We ran transition-state theory on r2SCAN+rVV10 with PBEsol's prefactor on a single In adatom at a square-microfacet (A-type) step on the Rh(111) surface (remark: this method missed its lab check on barriers; the slab's magnetism may be an artefact) and found that its rate per path of hopping on the terrace (25 °C) is 5.8e+10 s⁻¹.